## amorphous In-Ga-Zn-O (In:Ga:Zn = 1:2:1), O atom (bonded to 1 In, 1 Ga and 1 Zn; 3.27 Å from the defect) at an O vacancy (charge +2; the missing O was bonded to 2 Ga and 2 Zn; nearest metals Ga at 2.1 Å, Zn at 2.2 Å, Zn at 2.5 Å, Ga at 2.6 Å and Ga at 3.4 Å)
HSE06 on r2SCAN geometries results
remark: such values missed their lab check; a learned potential made the glass
¹⁷O C_Q: 2.73 MHz

## protonolysis reaction BHBr$_2$(g) + H$_2$(g) → BH$_2$Br(g) + HBr(g)
r2SCAN-D4//ωB97X-D3(BJ) results
Δ$_r$H(298 K): 73.0 kJ/mol

## alpha-Al2O3 (space group R-3c), Cl on O's site next to Mg on Al's site, charge +1, spin 1/2, about C1 symmetry, nucleus: Mg with 4 O at 1.86 to 2.22 Å and 1 Cl at 2.32 Å, part of the defect, 2.62 Å from the atom with the most spin
DD-PBE0 on HSE06 geometries results
remark: this charge is never the stable one
C$_Q$(²⁵Mg): 17.3 MHz
Voronoi spin population of the atom: 0.002 electrons

## clean Ag(111), ordered monolayer of the carboxylic acid C12H24O3 (R-COOH → RCOO* + ½ H2, R = 11-hydroxyundecyl), packing density 5.56 molecules/nm², 2 per supercell
optB88-vdW on rev-vdW-DF2 geometries results
remark: this kind of calculation missed its lab check; such changes were mostly too negative; noisy by about 0.05 eV
ΔΦ: 0.44 eV